ReIr5 in Cmmm by r2SCAN -> formation energy per atom -0.11 eV per atom
As₄CaP₂Sr₅ in No. 38 by HSE06 -> formation energy per atom -1.20 eV per atom
Ag₂BeGeTe₄ in No. 121 by PET-OMAD-S (machine-learned potential) -> formation energy per atom -0.06 eV per atom
F₂SSr₂ in No. 139 by SevenNet-l3i5+D3(BJ) (machine-learned potential) -> formation energy per atom -3.28 eV per atom
F₅N₂P in No. 1 by rVV10 -> formation energy per atom -1.94 eV per atom
AsGeK in No. 156 by r2SCAN -> formation energy per atom -0.39 eV per atom
AlAsB₃Sb₃ in No. 6 by HSE06 (remark: doubtful: it includes the strain energy of another functional's geometry) -> formation energy per atom 0.27 eV per atom
HfTa₂W₅ in No. 115 by BEEF-vdW -> formation energy per atom 0.00 eV per atom
Ge₃SiVW in No. 38 by PET-OMAD-S (machine-learned potential) -> formation energy per atom -0.20 eV per atom
Al₂Ba₃O₉Zr in No. 164 by MACE-MPA-0 (machine-learned potential) -> formation energy per atom -2.88 eV per atom
C₃Si₂ in No. 12 by PBEsol -> formation energy per atom 0.59 eV per atom
Br₆GeK₂Pb in No. 146 by r²SCAN+rVV10 (remark: doubtful: it includes the strain energy of another functional's geometry) -> formation energy per atom -1.44 eV per atom